Computed values

At the transition-state theory with Eckart tunneling on ωB97M-V//ωB97X-D3(BJ) level, the gas-phase ligand-exchange reaction SiHCl(CH3)2 + AlH3 → SiH2ClCH3 + AlH2(CH3) (remark: not checked against measurements) shows a log10 rate constant (cm3 molecule-1 s-1, 100 °C, high-P limit) of -26.2, a log10 rate constant (cm3 molecule-1 s-1, 200 °C, high-P limit) of -23.6, a log10 rate constant (cm3 molecule-1 s-1, 300 °C, high-P limit) of -22.0 and a log10 rate constant (cm3 molecule-1 s-1, 400 °C, high-P limit) of -20.8.
At the transition-state theory with Eckart tunneling on r2SCAN-D4//ωB97X-D3(BJ) level, the gas-phase ligand swap Ti(N(CH3)2)4 + SiH2I2 → Ti(N(CH3)2)3I + SiH2IN(CH3)2 (remark: not checked against measurements; part of the path wasn't followed, so the barrier may be higher; overstated, as the saddle lies below the reactants) shows a log10 rate constant (cm3 molecule-1 s-1, 100 °C, high-P limit) of -17.4, a log10 rate constant (cm3 molecule-1 s-1, 200 °C, high-P limit) of -17.4, a log10 rate constant (cm3 molecule-1 s-1, 300 °C, high-P limit) of -17.3 and a log10 rate constant (cm3 molecule-1 s-1, 400 °C, high-P limit) of -17.2.